Computed values

With r²SCAN, we obtain for a Ga atom (bonded to 4 O; 3.64 Å from the defect) at an O vacancy (charge +2; the missing O was bonded to 2 In, 1 Ga and 1 Zn; nearest metals Ga at 2.0 Å, In at 2.1 Å, Zn at 2.2 Å, In at 2.2 Å and In at 3.4 Å) in amorphous In-Ga-Zn oxide (In:Ga:Zn = 3:2:1) (remark: not checked against measurements; a learned potential made the glass; without the cell's charged background, about 0.2 eV higher per unit of positive charge; with the core hole its sign may differ) a Ga 1s XPS binding energy shift (initial-state approximation) referenced to the mean of all Ga sites in the defect-free film of 0.30 eV and a defect-induced initial-state shift in the Ga 1s binding energy of the same atom of 0.24 eV.
With r2SCAN+rVV10, we obtain for a C atom (bonded to H and 2 O) of intact adsorbed HCOOH on hydroxylated monoclinic HfO2(001), with 7.6 bridging OH per nm² (coverage 0.95 per nm²) (remark: at best metastable, as a reacted form is lower) a bond distance R(C–H) of 1.10 angstrom, a shortest C–O bond of 1.24 angstrom, a longest C–O bond of 1.29 angstrom and a z coordinate relative to the highest non-hydrogen atom of the slab without adsorbate of 2.0 angstrom.